Computed values

formula	space group	system	theory	valence band maximum below the vacuum level [eV]	experiment
Ta2O5	Cmmm	(010) surface, 6.5 Å film	HSE03	6.48	-
antimony tribromide (SbBr3)	C2/m	freestanding sheet, number of layers: 1	optB88-vdW	6.85	-
tin monosulfide (SnS)	Pnma	(010) surface plane, 8.0-Å-thick slab	HSE06	5.48	SnS (Pnma): ionisation energy = 4.71 eV (single crystal, 300 K, XPS)
reidite (zirconium silicate)	-	(001) surface plane, 5.3-Å-thick slab	HSE06@PBE	8.67	-
H-LaBO3	P21/m	(010) surface, 5.1 Å film	GGA-PBE	6.51	-
(11-20)-oriented wurtzite magnesium oxide surface	P63mc	9.9-Å-thick slab	r²SCAN	5.92	MgO (Fm-3m): ionisation energy = 6.7 eV (MIES)
ordered GeTe0.5Se0.5	-	freestanding sheet	PW91	4.39	-
(10-10)-oriented Li2HCl surface	R-3m	4.8-Å-thick slab	GGA-PBEsol	5.60	-